First-principles data

scission of the Si-N bond of Si(NHSiH3)(NH2)2-NHSiH3 (a Si3N4 model cluster) by OH⁻ in aqueous solution, associative pathway, 3 additional explicit waters, etchant concentration 1 mol/L / ωB97M-V/C-PCM//B3LYP-D4 (remark: this method missed its lab check; in ωB97M-V/SMD it lies below a neighboring minimum, so is no barrier from that side) / free energy of the third transition state (Si-N bond breaking) with respect to the isolated reactants at 25 °C 54.3 kJ mol⁻¹
the reaction C2H4* + O* → CH2CH* + OH* on Pt(111) / r2SCAN+rVV10//rev-vdW-DF2 (remark: the same calculation in rev-vdW-DF2 missed its lab check) / barrier height from the separately adsorbed reactants 1.51 eV
amorphous Si3N4 with 4.3 NH2 and 4.3 NH per nm², HfCl4 adsorbed on a full inhibitor layer of CF3COOH (bound by CF3COOH + NH2* → C2O2F3* + NH3; 3.4 per nm²), 1.16 nm² cell / ωB97M-V//r2SCAN+rVV10 (remark: not checked against measurements; one patch of a glass that a learned potential made; the slab has a lower form) / energy change on adsorption of the intact molecule (negative if bound) -1.23 eV
perovskite SrTiO3 with 1 Ba for Sr in 4 formula units, (001) film at -3% biaxial strain, space group Cmm2, pseudocubic axes a ≤ b / DFT (LDA) (remark: not checked against measurements; for one orientation of the dopants; omits the quantum motion that keeps real SrTiO3 non-polar; includes local shifts around the defects) / mean Ti polar displacement along the a axis 0.000 Å / average Ti polar off-centering along b 0.000 Å / average c-axis polar displacement of titanium atoms 0.150 Å
Mg-doped tetragonal (P42/nmc) Hf0.5Zr0.5O2 with Mg on 6.25% of cation sites and compensating vacancies on 3.12% of O sites, on a (111) polar-phase template at +2% epitaxial strain, in its own energetically favored orientation, one Hf15Zr15Mg2O62 quasirandom configuration / DFT (LDA) (remark: not checked against measurements; the tetragonal cell is distorted, and is tetragonal only on average) / mean high-frequency relative permittivity 5.18
gaseous MnCp2, name: bis(cyclopentadienyl)manganese / ωB97X-D3(BJ) (remark: a ground state's spin is unsure) / Hirshfeld partial charge on manganese 0.10 e / partial charge per Cp ligand (Hirshfeld) -0.05 e / Hirshfeld spin population ρ_spin(Mn) 0.96 / Hirshfeld spin population on each cyclopentadienyl ligand 0.02
bare Ir(111), surface Ir atom (bonded to 9 Ir, and to Cl of the adsorbate; 0.1 Å above the adsorbate-free surface's top heavy atom; one of 3 alike) beside intact adsorbed SiCl4, coverage 0.98 per nm² / RPBE ΔSCF on r2SCAN+rVV10 geometries (remark: its lab check passed, but had no case like this; at best metastable, as a reacted form is lower) / Fermi-referenced Ir 4f7/2 XPS binding energy calibrated to a single measured peak 60.61 eV / EB(Ir 4f7/2) − EB(substrate Ir 4f7/2) -0.20 eV
neutral Al atom interacting with a neutral Ca atom in vacuum, lowest-energy electronic state found / scalar-relativistic r2SCAN / highest occupied molecular orbital energy at a separation of 0.45 Å -5.94 eV / highest occupied molecular orbital energy at a separation of 0.5 Å -5.75 eV / highest occupied molecular orbital energy at a separation of 0.6 Å -4.71 eV / highest occupied molecular orbital energy at a separation of 0.7 Å -3.47 eV / highest occupied molecular orbital energy at a separation of 0.8 Å -2.54 eV / highest occupied molecular orbital energy at a separation of 0.9 Å -3.08 eV
gas-phase reaction PCl2(NHtBu) → PCl2 + NHtBu / a collision-limit estimate on ωB97M-V//PBE0-D3(BJ) (remark: not checked against measurements) / upper-limit estimate of log10(k∞ / s⁻¹) at T = 200 °C -16.2 / upper-limit estimate of log10(k∞ / s⁻¹) at T = 300 °C -9.9 / upper-limit estimate of log10(k∞ / s⁻¹) at T = 400 °C -5.5
bare Ru(0001), reaction HfCl4 → HfCl3* + Cl* at a full inhibitor layer of benzenethiol (bound by PhSH → C6H5* + S* + ½ H2; 1.9 per nm²), 1.57 nm² cell / rev-vdW-DF2//r2SCAN+rVV10 (remark: not checked against measurements; the inhibitors move aside, over an unknown barrier) / ΔE, separated reactants → adsorbed products -0.48 eV
amorphous InZnO_x (In/Zn = 5/1), O atom (bonded to 4 In at 2.08 to 2.34 Å), undefected host, quenched structure no. 2 / r2SCAN with semicore states (remark: such values missed their lab check; a learned potential made the glass) / electric quadrupole coupling constant C_Q of the O-17 nucleus 2.60 MHz
OH-terminated α-cristobalite SiO2(101) bearing 4.9 single Si–OH groups per square nanometer, C atom (in C6H15HfO3; bonded to 2 H, O and C; one of 3 alike) of the adsorbed product of the step O-H* + Hf(OEt)4 → O-Hf(OEt)3* + EtOH, adsorbed at an areal density of 0.61/nm² / r2SCAN on r2SCAN+rVV10 geometries (remark: the product may have lower forms) / ground-state Bader charge of C 0.54 e / Bader charge on C in the core-hole state, including the charge of the hole -0.50 e / number of electrons gained by the adsorbate on core-hole formation from Bader analysis, which overestimates the charge transfer 0.08 / range (max − min) of C 1s shifts over like atoms in the initial-state approximation 0.13 eV